We ran r2SCAN on the (001) surface of CoCu (space group P2/m) (6.1 Å film) (remark: doubtful: it includes the strain energy of another functional's geometry) and found that its surface energy is 1.85 J/m2.
When the (010) face of Na2S3Zn2 (space group P21/c) (10.6 Å film) is calculated with PET-OMAD-S (machine-learned potential), the surface energy is 0.41 J/m2.
We ran PBE+D3(BJ) on the (11-20) face of CdMgS4Zn2 (space group P3m1) (5.9 Å film) (remark: doubtful: it includes the strain energy of another functional's geometry) and found that its surface energy is 0.72 J/m2.
When the (001) surface of C49 TiSi2 (space group Cmcm) (7.1 Å film) is calculated with SevenNet-0 (machine-learned potential), the surface energy is 1.41 J/m2.
When the (100) face of BiKMg (space group P4/nmm) (4.9 Å film) is calculated with PET-OMat-S (machine-learned potential), the surface energy is 0.31 J/m2.
When the (11-20) surface of HgZn3S4 (space group P3m1) (9.6 Å film) is calculated with PET-OMAD-S (machine-learned potential), the surface energy is 0.32 J/m2.
We ran PBE on the (010) face of PdPtSi2 (space group Pmc21) (6.0 Å film) (remark: doubtful: it includes the strain energy of another functional's geometry) and found that its surface energy is 1.90 J/m2.
We ran PBE on the (11-20) face of Al3GaN3P (space group P3m1) (6.6 Å film) and found that its surface energy is 0.86 J/m2.
We ran PBEsol on the (100) surface of B19 WIr (space group Pmma) (11.1 Å film) and found that its surface energy is 3.04 J/m2.
We ran PBEsol on the (110) surface of chalcopyrite CdGeAs2 (space group I-42d) (4.2 Å film) and found that its surface energy is 0.49 J/m2.
We ran PBEsol on the (11-20) face of indium nitride (InN) (3.5 Å film) and found that its surface energy is 1.22 J/m2.
When the (11-20) surface of wurtzite AlN (space group P63mc) (4.7 Å film) is calculated with PBEsol (remark: doubtful: it includes the strain energy of another functional's geometry), the surface energy is 2.46 J/m2.